First-principles data

Experimentally, CdGeP2 (chalcopyrite, I-42d) has an electron affinity of 3.98 eV.
Q: What does r2SCAN+rVV10 give for the (110) surface plane of chalcopyrite cadmium germanium diphosphide (against: InP)?
A: The VBM depth below vacuum (semi-local functional) is 5.35 eV and the semi-local DFT electron affinity (EA) is 4.05 eV.

Q: What does DFT (r2SCAN) give for the (0001) surface of Ba5Nb4O15 (P-3m1)?
A: The VBM depth below vacuum (semi-local functional) is 5.17 eV and the semi-local DFT electron affinity (EA) is 1.96 eV.